DFT results

| formula | system | method | remark | transition-state energy, ETS, with the bare neutral dangling bond and NH3 in the gas phase as the energy zero [eV] |
|---|---|---|---|---|
| trivalent Si center back-bonded to two Si atoms and one O atom near the Si(001)/SiO2 interface | 1.2 Å into the Si from interface 1, total charge 0, reaction: Si• + NH3 → Si-NH2 + H | HISS | one path at one site in one model; the bonds that change differ from those named; the released atom ends up bonded, not free; only one step of a longer route, starting from an intermediate; not checked against measurements | 0.41 |